With r²SCAN+rVV10//rev-vdW-DF2, we obtain for H2 adsorbed on Mo(110) with a precoverage of 12.5 CO nm⁻² (1.12 nm² surface supercell) (remark: a rough estimate, and no saddle) an energy to press the molecule through the layer, relative to the gas of 0.04 eV.
With optB88-vdW//rev-vdW-DF2, we obtain for H2 adsorbed on O-precovered Ru(0001) with 11.8 O atoms per nm² (1.02 nm² surface supercell) (remark: a rough estimate, and no saddle) an energy to press the molecule through the layer, relative to the gas of 0.29 eV.
Calculations on Si3H8 adsorbed on Si-terminated TaSi2(10-12) precovered with 6.5 I per nm² (1.53 nm² cell) with rev-vdW-DF2 (remark: the search may have missed a lower arrangement of the layer; a rough estimate, and no saddle) yield an energy to press the molecule through the layer, relative to the gas of 1.30 eV.
Calculations on H2 adsorbed on Al/Ni-terminated NiAl(110) precovered with 8.5 Cl per nm² (0.94 nm² cell) with r²SCAN+rVV10//rev-vdW-DF2 (remark: a rough estimate, and no saddle) yield an energy to press the molecule through the layer, relative to the gas of 0.79 eV.
Calculations on SiH4 on acac-precovered Ir(111) (3.1 acac/nm²) (1.61 nm² cell, acac: acetylacetonate) with optB88-vdW//rev-vdW-DF2 (remark: the layer has a lower arrangement that the search missed; the search may have missed a lower arrangement of the layer; a rough estimate, and no saddle) yield an energy to press the molecule through the layer, relative to the gas of 0.23 eV.